DFT-LDA predicts that rhombohedral CdCl2 in R-3m, rhombohedral (shear strain of +1.5% between the [0001] and [1-100] directions) has a strain energy per atom of 0.115 meV atom⁻¹ and a shear stress component of 0.109 GPa.
SevenNet-0 (machine-learned potential) predicts that rhombohedral Tl3SbS3 in R3m, rhombohedral (+2.25% axial strain along [11-20] at fixed cross-section) has a strain energy per atom of 0.392 meV atom⁻¹ and a uniaxial stress (tension positive) of 0.202 GPa.
MACE-MPA-0 (machine-learned potential) gives tetragonal Zn4CdTe5 in I-4m2, tetragonal (+1.5% (001) biaxial strain, out-of-plane dimension fixed) a strain energy per atom of 3.901 meV atom⁻¹ and a ⟨σ_∥⟩ (tension positive) of 1.288 GPa.
PET-OMat-S (machine-learned potential) predicts that orthorhombic Ni2Co2Fe3Mn in Fmmm, orthorhombic (+2% (001) biaxial strain, out-of-plane dimension fixed) has a strain energy per atom of 10.87 meV atom⁻¹ and a ⟨σ_∥⟩ (tension positive) of 7.222 GPa.
PET-OMat-S (machine-learned potential) predicts that trigonal Ca3P2 in P-3m1, trigonal (uniaxial strain ∥ [11-20]: +2%) (remark: doubtful: it relaxed to a cell whose proportions differ from the given one's by over 8%) has a strain energy per atom of 1.353 meV atom⁻¹ and a uniaxial stress (tension positive) of 0.838 GPa.
GFN1-xTB (tight binding) gives 14H-SiC in P3m1, trigonal ((10-10) biaxial strain, ε = +0.75%) a strain energy per atom of 1.762 meV atom⁻¹ and a ⟨σ_∥⟩ (tension positive) of 3.318 GPa.
SevenNet-l3i5 (machine-learned potential) predicts that Cu4InGa3O8 in P-3m1 (-3% biaxial strain in the (0001) plane) has a strain energy per atom of 15.99 meV atom⁻¹ and a ⟨σ_∥⟩ (tension positive) of -7.412 GPa.
GFN1-xTB (tight binding) predicts that zinc-blende AlAs (shear strain of +6.75% between the [110] and [001] directions) has a strain energy per atom of 11.70 meV atom⁻¹ and a shear stress component of 2.565 GPa.
PET-OMat-S (machine-learned potential) gives rhombohedral HgCdTe2 in R3m, rhombohedral (uniaxial strain ∥ [1-100]: -0.5%) a strain energy per atom of 0.107 meV atom⁻¹ and a uniaxial stress (tension positive) of -0.187 GPa.
SevenNet-0+D3(BJ) (machine-learned potential) predicts that B2 RbCl ((111) biaxial strain, ε = +1%) has a strain energy per atom of 0.539 meV atom⁻¹ and a ⟨σ_∥⟩ (tension positive) of 0.281 GPa.
PET-OMat-S (machine-learned potential) gives orthorhombic Mo3W4Ta in Cmmm, orthorhombic (+2% axial strain along [010] at fixed cross-section) a strain energy per atom of 8.031 meV atom⁻¹ and a uniaxial stress (tension positive) of 7.762 GPa.
GFN1-xTB (tight binding) predicts that monoclinic Ni2PtCoSi4 in Pm, monoclinic ((001) biaxial strain, ε = -1%) (remark: doubtful: it relaxed to a cell whose proportions differ from the given one's by over 8%) has a strain energy per atom of 1.505 meV atom⁻¹ and a ⟨σ_∥⟩ (tension positive) of -1.792 GPa.